Simulation summary

According to r²SCAN on r²SCAN+rVV10 geometries, a C atom (in C2H5Zn; bonded to 3 H and C) of the adsorbed product of the step ZnEt2 → ZnEt* + Et* on clean Ag(111) (adsorbed at a surface density of 0.87 × 10¹⁴ per cm²) (remark: the product may have lower forms) has a Bader effective charge of carbon in the ground state of -0.01 e.
At the r²SCAN on r²SCAN+rVV10 geometries level, a C atom (in C12H10Co2O6; bonded to O and Co; one of 4 alike) of reacted dicobalt hexacarbonyl tert-butylacetylene (rearranged) on clean monoclinic HfO2(-111) surface (adsorbed at a surface density of 0.76 × 10¹⁴ per cm²) (remark: other products may be lower) shows a Bader effective charge of carbon in the ground state of 1.07 e and a spread of the C 1s initial-state shifts across like atoms (highest minus lowest) of 0.22 eV.
According to r²SCAN on r²SCAN+rVV10 geometries, a C atom (in C5H4F3O2, which has no bond to the surface; bonded to O and 2 C; one of 2 alike) of reacted trifluoroacetylacetone (enol) (split into C5H4F3O2 (with no bond to the surface) and H (on N)) on NH2/NH-terminated β-Si3N4(0001) with 6.0 NH2 nm⁻² and 6.0 NH nm⁻² (adsorbed at a surface density of 0.67 × 10¹⁴ per cm²) (remark: other products may be lower) has a Bader effective charge of carbon in the ground state of 0.84 e, a Bader charge of C with the core hole (hole charge included) of -0.29 e, a Bader electron gain ΔN of the adsorbate in response to core ionization (overestimates the transferred charge) of 0.09 and a spread of the C 1s initial-state shifts across like atoms (highest minus lowest) of 0.09 eV.
According to r²SCAN on r²SCAN+rVV10 geometries, a C atom (in C11H10Co2O5; bonded to H, C and 2 Co) of the adsorbed product of the step CCTBA → CO* + C11H10Co2O5* (CCTBA dissociates at its Co-C bond) on clean Ir(111) (adsorbed at a surface density of 0.98 × 10¹⁴ per cm²) (remark: the product may have lower forms; a charge-transfer final state, so the main line may lie higher) has a Bader charge of C with the core hole (hole charge included) of -1.23 e and a Bader electron gain ΔN of the adsorbate in response to core ionization (overestimates the transferred charge) of 0.92.
According to r²SCAN on r²SCAN+rVV10 geometries, a C atom (bonded to H and 2 O) of intact adsorbed HCOOH on (010)-oriented β-Ga2O3 with a hydroxylated surface (terminal OH: 5.8 × 10¹⁴ cm⁻², bridging OH: 5.8 × 10¹⁴ cm⁻²) (adsorbed at a surface density of 0.73 × 10¹⁴ per cm²) (remark: partly dissociated, with a bond stretched by over 18%; at best metastable, as a reacted form is lower) has a Bader effective charge of carbon in the ground state of 1.68 e.
At the r2SCAN meta-GGA level, (111) cleavage with C occupying interstitial sites on the fracture plane in rhodium [#225] (C in the uncleaved crystal, C areal density 4.0 nm⁻², i.e. 1 per 4 primitive 2D cells, uncharged cell, interlayer spacing 2.19 Å at the cut) (remark: r2SCAN probably overstates the clean faces' magnetism) shows a Bader charge on C of -0.56 e, a minimum C-Rh distance of 2 Å and an out-of-plane expansion at the sheet of 0.23 Å.
According to r²SCAN on r²SCAN+rVV10 geometries, a C atom (bonded to 2 H and 2 C) of intact adsorbed (3-aminopropyl)triethoxysilane on Ru(0001)-(1×1)-H with H in all fcc hollows (adsorbed at a surface density of 0.63 × 10¹⁴ per cm²) (remark: at best metastable, as a reacted form is lower; the hole is probably overscreened in this small cell) has a Bader charge of C with the core hole (hole charge included) of -1.03 e and a Bader electron gain ΔN of the adsorbate in response to core ionization (overestimates the transferred charge) of 0.26.
According to r²SCAN on r²SCAN+rVV10 geometries, a C atom (in C12H29O4Zr; bonded to H, O and 2 C; C-O 1.46 Å, C-C 1.51 Å) of reacted Zr(OiPr)4 (turned into C12H29O4Zr (with H from the slab, on O)) on low-cristobalite SiO2 (101) facet terminated by single silanols at 4.9/nm² (adsorbed at a surface density of 0.61 × 10¹⁴ per cm²) (remark: other products may be lower) has a Bader effective charge of carbon in the ground state of 0.46 e, a Bader charge of C with the core hole (hole charge included) of -0.58 e and a Bader electron gain ΔN of the adsorbate in response to core ionization (overestimates the transferred charge) of 0.07.
At the r²SCAN on r²SCAN+rVV10 geometries level, a C atom (in C11H10Co2O5; bonded to H, C and 2 Co) of the adsorbed product of the step CCTBA → CO* + C11H10Co2O5* (CCTBA dissociates at its Co-C bond) on bare α-Al2O3(0001) (coverage 0.73 per nm²) (remark: the product may have lower forms) shows a Bader effective charge of carbon in the ground state of -0.31 e, a Bader charge of C with the core hole (hole charge included) of -1.28 e and a Bader electron gain ΔN of the adsorbate in response to core ionization (overestimates the transferred charge) of 0.16.
According to r²SCAN on r²SCAN+rVV10 geometries, a C atom (in C3H9Pt; bonded to 3 H and Pt; C-Pt 2.20 Å) of reacted Pt(MeCp)Me3 (split into C3H9Pt (on Al) and C6H7 (on Al)) on clean Al(111) (adsorbed at a surface density of 0.91 × 10¹⁴ per cm²) (remark: other products may be lower) has a Bader effective charge of carbon in the ground state of -0.37 e, a Bader charge of C with the core hole (hole charge included) of -1.20 e and a Bader electron gain ΔN of the adsorbate in response to core ionization (overestimates the transferred charge) of 0.57.
According to r2SCAN meta-GGA, an extra C atom in amorphous TaN (in one cell, at the most stable site, with nearby atoms Ta 2.10, Ta 2.10, Ta 2.11, Ta 2.28, Ta 2.34, Ta 2.39 Å away) (remark: a most stable site has a host atom moved to another place, and a lower one may have been missed; a learned potential made the glass) has a C Bader charge of -1.92 e, an approx. partial volume V_C of 5.1 Å³ and a displacement of the most displaced host atom (N) of 3.95 Å.
According to r²SCAN on r²SCAN+rVV10 geometries, a C atom (bonded to H and 2 C, and to Cu of the surface; one of 2 alike) of intact adsorbed ScCp3 on clean Cu(111) (adsorbed at a surface density of 1.14 × 10¹⁴ per cm²) (remark: partly dissociated, with a bond stretched by over 18%) has a Bader effective charge of carbon in the ground state of -0.12 e, a Bader charge of C with the core hole (hole charge included) of -1.26 e, a Bader electron gain ΔN of the adsorbate in response to core ionization (overestimates the transferred charge) of 0.70 and a spread of the C 1s initial-state shifts across like atoms (highest minus lowest) of 0.07 eV.
According to r²SCAN on r²SCAN+rVV10 geometries, a C atom (in C4H13HfN2O; bonded to 3 H and N; one of 4 alike) of the adsorbed product of the step O-Hf(NMe2)3* + H2O → O-Hf(NMe2)2(OH)* + HNMe2 (earlier: Hf(NMe2)4 binds at O-H and loses NMe2 as HNMe2) on monoclinic ZrO2(001) hydroxylated to 7.5 bridged OH groups/nm² (adsorbed at a surface density of 0.93 × 10¹⁴ per cm²) (remark: the product may have lower forms) has a Bader effective charge of carbon in the ground state of 0.34 e, a Bader charge of C with the core hole (hole charge included) of -0.75 e, a Bader electron gain ΔN of the adsorbate in response to core ionization (overestimates the transferred charge) of 0.14 and a spread of the C 1s initial-state shifts across like atoms (highest minus lowest) of 0.29 eV.
According to r²SCAN on r²SCAN+rVV10 geometries, a C atom (in C6O5W; bonded to W, and to 2 Si and 2 Ti of the surface) of reacted W(CO)6 (split into C6O5W (on Si and Ti) and O (on Si and Ti)) on pristine (001) facet of C54-type TiSi2 (adsorbed at a surface density of 0.64 × 10¹⁴ per cm²) (remark: the thin slab distorts; the surface is metastable, as it has a lower form; other products may be lower) has a Bader effective charge of carbon in the ground state of -2.21 e, a Bader charge of C with the core hole (hole charge included) of -2.08 e and a Bader electron gain ΔN of the adsorbate in response to core ionization (overestimates the transferred charge) of 0.75.
According to r²SCAN on r²SCAN+rVV10 geometries, a C atom (bonded to 2 H, C and Ga; one of 2 alike) of intact adsorbed GaEt3 on bare cubic TaN(100), distorted (coverage 0.65 per nm²) (remark: the thin slab distorts; the surface is metastable, as it has a lower form) has a Bader effective charge of carbon in the ground state of -0.29 e and a spread of the C 1s initial-state shifts across like atoms (highest minus lowest) of 0.30 eV.
According to r²SCAN on r²SCAN+rVV10 geometries, a C atom (bonded to 3 H and Si; one of 2 alike) of intact adsorbed SiMe2(NMe2)2 on clean Ta(110) (adsorbed at a surface density of 0.81 × 10¹⁴ per cm²) (remark: at best metastable, as a reacted form is lower) has a Bader effective charge of carbon in the ground state of -0.76 e, a Bader charge of C with the core hole (hole charge included) of -1.46 e, a Bader electron gain ΔN of the adsorbate in response to core ionization (overestimates the transferred charge) of 0.46 and a spread of the C 1s initial-state shifts across like atoms (highest minus lowest) of 0.17 eV.
At the r²SCAN on r²SCAN+rVV10 geometries level, a C atom (bonded to 2 C and O) of intact adsorbed acetylacetone (enol) on bare Si(111), with adatoms and rest atoms (2×2) (coverage 0.65 per nm²) (remark: the real surface's full reconstruction is left out; at best metastable, as a reacted form is lower; less sure, as electrons probably drifted into a level that the hole pulls down) shows a Bader charge of C with the core hole (hole charge included) of -0.65 e and a Bader electron gain ΔN of the adsorbate in response to core ionization (overestimates the transferred charge) of 0.34.
At the r²SCAN on r²SCAN+rVV10 geometries level, a C atom (bonded to H and 2 C) of intact adsorbed acetylacetone (enol) on AlN(0001) with a 3:4 ratio of adsorbed F to top-layer Al (adsorbed at a surface density of 1.00 × 10¹⁴ per cm²) (remark: the slab has an unscreened polarization field; a bond of the surface opens) shows a Bader effective charge of carbon in the ground state of 0.26 e, a Bader charge of C with the core hole (hole charge included) of -1.22 e and a Bader electron gain ΔN of the adsorbate in response to core ionization (overestimates the transferred charge) of 0.13.
According to r²SCAN on r²SCAN+rVV10 geometries, a C atom (in C4H13N2OTi; bonded to 3 H and N; one of 4 alike) of the adsorbed product of the step O-Ti(NMe2)3* + H2O → O-Ti(NMe2)2(OH)* + HNMe2 (earlier: Ti(NMe2)4 binds at O-H and loses NMe2 as HNMe2) on hydroxylated hexagonal La2O3(0001) (10.0 OH/nm²) (adsorbed at a surface density of 0.83 × 10¹⁴ per cm²) (remark: one of several forms of this termination; the surface is metastable, as it has a lower form; the product may have lower forms; a little less sure, as it converged slowly) has a Bader charge of C with the core hole (hole charge included) of -0.73 e and a Bader electron gain ΔN of the adsorbate in response to core ionization (overestimates the transferred charge) of 0.17.
At the r²SCAN on r²SCAN+rVV10 geometries level, a C atom (bonded to 3 C and N; C-C 1.52 to 1.53 Å, C-N 1.53 Å) of intact adsorbed SiH2(NHtBu)2 on clean (010)-oriented NiSi surface (Pnma convention, b shorter than a and c) (adsorbed at a surface density of 0.44 × 10¹⁴ per cm²) (remark: the thin slab distorts; the surface is metastable, as it has a lower form) shows a Bader effective charge of carbon in the ground state of 0.31 e, a Bader charge of C with the core hole (hole charge included) of -0.73 e and a Bader electron gain ΔN of the adsorbate in response to core ionization (overestimates the transferred charge) of 0.44.
According to r²SCAN on r²SCAN+rVV10 geometries, a C atom (in C9H24N3Zr; bonded to 2 H, N and C; C-N 1.47 Å, C-C 1.52 Å) of the adsorbed product of the step Zr(NEtMe)4 → Zr(NEtMe)3* + NEtMe* on pristine TiN (100) facet (adsorbed at a surface density of 0.86 × 10¹⁴ per cm²) (remark: the product may have lower forms) has a Bader effective charge of carbon in the ground state of 0.34 e.
At the r²SCAN on r²SCAN+rVV10 geometries level, a C atom (bonded to O and Ru, and to 3 W of the surface) of intact adsorbed RuCpEt(CO)2 on bare W(110) (coverage 0.88 per nm²) shows a Bader effective charge of carbon in the ground state of -0.20 e, a Bader charge of C with the core hole (hole charge included) of -0.72 e and a Bader electron gain ΔN of the adsorbate in response to core ionization (overestimates the transferred charge) of 1.05.
At the r²SCAN on r²SCAN+rVV10 geometries level, a C atom (bonded to O, and to Si of the surface) of intact adsorbed CO on uncovered (100) face of Si0.5Ge0.5, reconstructed into asymmetric dimers with primitive (2×2) periodicity (adsorbed at a surface density of 0.82 × 10¹⁴ per cm²) (remark: one random arrangement of the alloy) shows a Bader effective charge of carbon in the ground state of 0.64 e.
According to r2SCAN meta-GGA, the V_B–C complex in titanium diboride [#191] (C coordinated by 3 B) has a Bader charge on C of -2.21 e and a volume of the C atom's Bader basin of 11.3 Å³.